Simulation summary

According to DFT (PBEsol), the (10-10) surface of BaMnP2Se8 (P-3) (15.8 Å film) has a net magnetic moment of 0.25 μB/atom.

According to HSE06 hybrid DFT, a (100) slab of WRh3 (I4/mmm, #139) (7.6 Å film) (remark: doubtful: it includes the strain energy of another functional's geometry) has a surface energy of 2.91 J/m2.

At the DFT-LDA level, a (100) slab of Pd4Cu3In2 (C2/m, #12) (8.0 Å film) shows a work function of 4.78 eV.

According to DFT-LDA, Pd substituting for Ag (Pd_{Ag}) in Zr3Ag (Pm-3n, #223) (25% Pd) has a density of states within about 0.4 eV of the Fermi level of 1.117 states/eV per atom.

According to EAM (force field), Pt5PdCu6 (P2/m, #10) has a shear modulus (Hill average) of 51.54 GPa, a Young's modulus (Hill average) of 141.7 GPa, a Poisson's ratio (Hill average) of 0.374, a longitudinal speed of sound in a polycrystal of 4.033 km/s, a transverse speed of sound in a polycrystal of 1.808 km/s and an elastic Debye temperature of 259.3 K.

At the r2SCAN meta-GGA level, Mg3Cd2Zn3Se8 (Pm, #6) shows a lattice constant a of 7.211 Å, a lattice constant b of 4.154 Å and a lattice constant c of 13.84 Å.

At the SOGGA11 level, Mo substituting for Co (Mo_{Co}) in HfCoSi (Pnma, #62) (1 in 8) shows a density of states within about 0.4 eV of the Fermi level of 0.688 states/eV per atom.

At the r2SCAN meta-GGA level, Ag4Zn2Sn2S2Te5I (P1) (middle pair) (remark: doubtful) shows an interaction energy of the pair (negative for attraction) of -0.319 eV.

According to HSE12s, Cu2MoSe4 (I-42m) has a computed smallest direct gap of 1.752 eV and a hole mass (harmonic mean over directions) of 0.655 m_e.

According to DFT (PBEsol), ScIn2N3 (P-3m1, #164) has a mean electron effective mass of 0.16 m_e.

At the r²SCAN+rVV10+SOC level, neutral antisite S on the Pb sublattice (S_{Pb}) (site 2 of 3) in Pb3SnSSe3 (P1, #1) (32-atom cell, from the pure elements) (remark: doubtful: it includes the strain energy of another functional's geometry) shows a formation energy of 2.02 eV.

According to HISS, a (100) slab of Pb3SSeTe (C2/m, #12) (6.5 Å film) has an ionization energy of 4.65 eV.

According to r²SCAN+rVV10, Mn substituting for Mg (Mn_{Mg}) (13-fold site) in Mg3RhAg2 (P4/mmm, #123) (1 in 12) has a density of states within about 0.4 eV of the Fermi level of 0.297 states/eV per atom, a spin polarisation near the Fermi level of 1.53 %, a net spin moment of the cell of 4.253 μB and a largest spin moment on one atom of 4.122 μB.

According to PBE0, neutral antisite N on the Al sublattice (N_{Al}) in AlBN2 (P3m1, #156) (36-atom cell) has a computed widest gap near the Fermi level of 4.099 eV and a computed gap between filled and empty levels of 4.099 eV.

At the HSE06 hybrid DFT level, Se substituting for Te (Se_{Te}) (site 4 of 4) in NbMo2ReTe8 (Pmm2, #25) (1 in 32) (remark: doubtful: it includes the strain energy of another functional's geometry) shows a substitution energy of -0.53 eV.

According to PBE0, Pb3Zn2S2Te3 (Cm) has a computed widest gap near the Fermi level of 2.069 eV and a computed gap between filled and empty levels of 2.069 eV.

According to HSE06 hybrid DFT, a (11-20) slab of MnNiF6 (R-3, #148) (12.4 Å film) has an electron affinity of 8.64 eV.

According to N12, LaYAl2 (P4/mmm, #123) has a density of states within about 0.4 eV of the Fermi level of 0.583 states/eV per atom.

At the r2SCAN meta-GGA level, a (110) slab of La5PtZn4 (P4/mmm, #123) (10.5 Å film) shows a mean distance to the nearest neighbour of 3.068 Å, a distance between the film's outermost nuclei of 8.096 Å and a shortest distance between two atoms of 2.945 Å.

At the HISS level, B1 scandium monoselenide shows a density of states within about 0.4 eV of the Fermi level of 0.476 states/eV per atom.

According to DFT (PBEsol), TiV2C2 (Immm, #71) has a density of states within about 0.2 eV of the Fermi level of 0.394 states/eV per atom, a shear modulus (Hill average) of 149.4 GPa, a Young's modulus (Hill average) of 364.7 GPa, a Poisson's ratio (Hill average) of 0.221, a longitudinal speed of sound in a polycrystal of 8.841 km/s and a transverse speed of sound in a polycrystal of 5.294 km/s.

At the HSE06 hybrid DFT level, Ag substituting for Cu in Co4Cu (P-6m2) (25% Ag) shows a density of states within about 0.4 eV of the Fermi level of 0.297 states/eV per atom, a spin polarisation near the Fermi level of -22.40 %, a net spin moment of the cell of 31.41 μB and a largest spin moment on one atom of 2.180 μB.

At the DFT (PBEsol) level, a (11-20) slab of PdAg (P-6m2, #187) (8.4 Å film) shows a surface energy of 1.61 J/m2.

At the SevenNet-l3i5 (machine-learned potential) level, Ag2Ga2SO3 (C2, #5) shows a bulk modulus of 76 GPa.

According to HSE06 hybrid DFT, a (110) slab of MnCo4 (I4/m, #87) (3.9 Å film) (remark: doubtful: it includes the strain energy of another functional's geometry) has a surface energy of 1.97 J/m2.

At the HSE06+D3(BJ) level, Zr2I5Br (Amm2) shows a computed band gap of 0.70 eV.

According to PBEsol+SOC, vanadium substituting for Hf in hafnium trisulfide (P21/m, #11) (1 in 8) has a net spin moment of the cell of 0.999 μB, a largest spin moment on one atom of 0.997 μB and a largest orbital moment on one atom, in size of 0.013 μB.

At the mBEEF level, a neutral Ga vacancy (site 2 of 2) in In5Ga2P3Sb4 (Cm) (42-atom cell, from the pure elements) (remark: doubtful: it includes the strain energy of another functional's geometry) shows a formation energy of 1.87 eV.

According to HSEsol+SOC, a two-dimensional crystal of bismuth diselenide (C2/m, #12) (2 layers) has a computed band gap of 0.98 eV.

According to r2SCAN meta-GGA, a (100) slab of Cu2SiSe3 (Cmc21, #36) (5.7 Å film) has a surface energy of 0.24 J/m2.

According to DFT-LDA, marcasite-type platinum dibismuthide (remark: doubtful) has a density of states within about 0.2 eV of the Fermi level of 0.392 states/eV per atom.

According to MS-B86bl, neutral antisite Hf on the Rh sublattice (Hf_{Rh}) in Ti2Ni-type Hf2Rh (24-atom cell, Rh-rich) (remark: doubtful: it includes the strain energy of another functional's geometry) has a formation energy of 2.90 eV.